DFT results

r²SCAN gives a tin dopant on a silicon site paired with a fluorine dopant on an oxygen site in quartz (SiO2) in P3221 (net spin moment: 1 μB for charge 0, 0 μB for charge -1, metastable defect configuration for charge -1) (remark: it has rearranged away from the named sites; this method missed its lab check) a (0/-1) acceptor level above the valence band of 3.73 eV and a (0/-1) acceptor level below the conduction band of 2.88 eV.
HISS predicts that O interstitial near the interface of SiO2 on the (0001) and (000-1) faces of 4H-SiC, model 3 (0.7 Å into the amorphous SiO2 from interface 1, the Si face, (0001), of 4H-SiC against SiO2, bonded to 1 C + 1 Si at charge +2, bonded to 2 Si at charge -2, Fermi level at the VBM of 4H-SiC, against O2 molecules) (remark: one site in one model; a charge may be bound only by the small cell; not checked against measurements) has a defect formation energy in charge state -1 of 0.29 eV.
r2SCAN molecular dynamics gives one impact of a neutral 50 eV Ar atom on bare TiN(100) surface (perpendicular incidence, nominal impact point 0.1 Å from the midpoint of the top layer's widest interatomic gap, incidence axis 1.40 and 1.58 Å from N atoms in that layer, T_s = 0 K, depth zero at the host's topmost atom and increasing into the bulk) (remark: one trajectory, not a mean) an increase in potential energy at t = 29.7 fs of 22.42 eV, an increase in potential energy at t = 94.5 fs of 34.60 eV, an increase in potential energy at t = 137.8 fs of 21.99 eV, an increase in potential energy at t = 159.8 fs of 15.44 eV, an increase in potential energy at t = 190.6 fs of 14.02 eV and an increase in potential energy at t = 232.2 fs of 15.64 eV.
RPBE//rev-vdW-DF2 gives SiH2Cl2* → SiH2Cl* + Cl* on F-precovered, Si-terminated Mo3Si(110) (14.8 F/nm²) (periodic surface cell of 1.35 square nanometres) (remark: the surface itself rearranges; the layer rearranges into a lower form than its reference; it may split as it lands; the layer has a lower arrangement that the search missed; counts from the reactant's rearranged layer; the top may be too high, as its layer is in a higher form than the reactant's; may include a further rebuilding of the surface; the reactant is unbound in this method, so this means little) an activation barrier relative to the adsorbed reactant of 3.46 eV.
harmonic transition-state theory on RPBE//rev-vdW-DF2 predicts that the reaction Ru(Me-amd)2(CO)2* → Ru(CH3NC(CH3)NCH2)(Me-amd)(CO)2* + H* on Ru(10-15) precovered with 5.9 Al per nm² (1.69 nm² cell, Me-amd: N,N'-dimethylacetamidinate) (remark: may be too fast, as any rise to the separated fragments isn't counted) has a 200 °C forward rate constant, log10(k/s⁻¹) of 6.5, a 300 °C forward rate constant, log10(k/s⁻¹) of 7.8, a 400 °C forward rate constant, log10(k/s⁻¹) of 8.7 and a log10 of the reactive sticking coefficient at 300 °C of -8.5.
r2SCAN+rVV10 gives the band of the bend of OH bonded to two Ir (mixed with the bend of CH bonded to two C and Ru; the lower in wavenumber of 2 such; one mode per cell) at the reacting site after the step RuCp2 → C10H9Ru* + H* (RuCp2 dissociates at a C-H bond of a ring) on Ir(111), with a quarter layer of O in fcc hollows (2×2) (slab model with a cell area of 1.0 nm²) (remark: the product may have lower forms) a weight of the assigned motion in the band of 58 %.
ωB97M-V//r2SCAN+rVV10 predicts that the reaction Zn* + F* + H(Me2amd)(g) → Zn(Me2amd)* + HF(g) (Me2amd = N,N'-dimethylacetamidinate) at the added Zn atom (originally bonded to 5 F) on ZnF2(110) with one added ZnF2 unit (1.65 nm² cell) (remark: not checked against measurements) has an energy of reaction for ligand uptake of -0.60 eV.
HSE predicts that Si on Hf's site near the interface of monoclinic HfO2(001) on amorphous SiO2 (in monoclinic HfO2, 5.8 Å from interface 1, at a 7-O coordinated site) (remark: one site in one model; its depth differs with its charge; this method missed its lab check) has an isotropic 17O hyperfine parameter at the most spin-polarized atom in charge state +1 of -45.6 MHz.